{"formula": "PtSi₃P₂", "sg": "P1, triclinic", "xc": "DD-r²SCANH with spin-orbit coupling", "lowest direct band-to-band transition energy minus band gap in DD-r2SCANH [eV]": 0.61}
{"formula": "GaHg₂CuS₄", "sg": "I4̄, tetragonal", "xc": "r²SCAN+rVV10", "compression modulus [GPa]": 74}
{"formula": "Hf₆CN₂", "sg": "P3̄1m, trigonal", "xc": "DFT (r2SCAN)", "magnetization M [μB per atom]": 0.10}
{"formula": "RbMoSbO6", "sg": "Ima2", "case": "(121) surface", "xc": "DFT (r2SCAN)", "γ_surf [J/m^2]": 0.89}
{"formula": "V₄MnCoO₁₂", "sg": "C2/m, monoclinic", "xc": "r²SCAN+U", "remark": "the magnetic order is undecided", "magnetization M [μB per atom]": 0.11}
{"formula": "Ta₄Ba₃O₁₂", "sg": "Im3̄m, cubic", "xc": "Boltzmann equation in r²SCAN", "coherence fraction κ_C/(κ_P + κ_C) at 300 K from r2SCAN BTE calculations [%]": 4.90, "mean ratio of phonon line width to phonon frequency at 300 K (DFT-BTE, r2SCAN) [%]": 1.15}
{"formula": "Ga₂SrTe₄", "sg": "Cccm, orthorhombic", "xc": "r²SCAN with spin-orbit coupling", "E_inv (r2SCAN, negative for inverted bands) [eV]": 1.09}
{"formula": "bismuth oxytelluride (Bi₂O₂Te)", "sg": "I4/mmm, tetragonal", "xc": "r²SCAN with the gap of HSE06, with independent particles", "imaginary refractive index k of the film at 193 nm": 2.06, "thin-film refractive index (n) at λ = 193 nm": 1.27}